DFT results

Q: What does PBE0 give for the calcium–indium complex (Ca_Hf–In_Hf) in monoclinic HfO₂?
A: The association energy (positive = bound) for (Ca_Hf-In_Hf)′′′ from Ca_Hf′′ + In_Hf′ is -0.33 eV.

Q: What does r2SCAN meta-GGA give for Si on Al's site next to interstitial O in alpha-Al2O3 (space group R-3c)?
A: The association energy (positive = bound) for (Si_Al-Oᵢ)•• from Si_Al• + Oᵢ• is -0.16 eV, the association energy (positive = bound) for (Si_Al-Oᵢ)• from Si_Al• + Oᵢ× is 0.25 eV, the association energy (positive = bound) for (Si_Al-Oᵢ)′ from Si_Al• + Oᵢ′′ is 0.99 eV and the association energy (positive = bound) for (Si_Al-Oᵢ)′′′ from Si_Al′ + Oᵢ′′ is 0.35 eV.

Task: estimate the HSE06 hybrid DFT result for the yttrium–yttrium complex (Y_Zr–Y_Zr) in monoclinic ZrO₂.
Answer: association energy (positive = bound) for (Y_Zr-Y_Zr)× from Y_Zr× + Y_Zr× 1.16 eV and association energy (positive = bound) for (Y_Zr-Y_Zr)′′ from Y_Zr′ + Y_Zr′ -0.15 eV

Q: What does HSE06 hybrid DFT give for the fluorine–sulfur complex (F_O–S_O) in monoclinic Ga₂O₃ (remark: the host may rearrange around F_O–S_O(+5); F_O–S_O(+5) may not be converged; S_O(+4) may not be converged; the host may rearrange around S_O(+4))?
A: The association energy (positive = bound) for (F_O-S_O)••••• from F_O• + S_O•••• is -0.98 eV.